formula; symmetry; system; theory; remark; net spin magnetic moment per cell [μB]; max. atomic spin moment m_s [μB]
tetragonal SrTiO3; -; Br on the O site (BrO) (6-fold site), 1 out of 24; BLYP+U; doubtful; 0.265; 0.045
triclinic manganese bismuth telluride MnBi2Te4; P-1; Sn on the Bi site (SnBi) (6-fold site), 1 out of 8; LDA; not the ground state; 19; 3.966
Ba2WO5; Pnma; Er substituting for Ba (site 1 of 2), 1 in 8; PBEsol; doubtful; 2.5; 2.468
LaFeO3; Imma; S substituting for O (5-fold site), 16.7% S; mBEEF; -; 9.993; 4.095
low-temperature monoclinic BiPO4; -; Si on the P site (SiP), 25% Si substitution; r2SCAN; -; 0.998; 0.200
monoclinic Bi3SbSe3Te3; Cm; neutral F interstitial defect (F_i), 30 atoms/cell; LDA; doubtful; 0.000; 0.000
monoclinic copper zinc fluoride CuZnF5; C2/c; Cl on the F site (ClF) (site 1 of 3), 1 out of 20; vdW-DF2; "not the ground state; doubtful: the moment doesn't fit the electron count, so bands are partly filled on this k-mesh"; 5.575; 0.977
triclinic Cd2P2O7; P-1; neutral P vacancy defect (VP) (site 1 of 2), 44 atoms/cell; r2SCAN; -; 1; 0.335
rhombohedral bismuth iron aluminum oxide BiFeAl2O6; R3; neutral Al vacancy defect (VAl) (site 2 of 2), 40 atoms/cell; PBEsol; not the ground state; 11; 3.827
monoclinic Ag2ZnSiO4; Pc; As on the O site (AsO) (site 1 of 4), 1 out of 16; optB86b-vdW; doubtful: the moment doesn't fit the electron count, so bands are partly filled on this k-mesh; 0.850; 0.135
orthorhombic aluminum zirconium titanium oxide Al4ZrTiO10; Amm2; neutral Al vacancy defect (VAl) (site 1 of 2), 48 atoms/cell; TASK; -; 3; 0.733
trigonal Cd5HgS2Te4; P3m1; As on the Te site (AsTe) (site 4 of 4), 1 out of 12; HSE06; doubtful: a missing or small moment may come from starting with too little spin, or none; 0.000; 0.000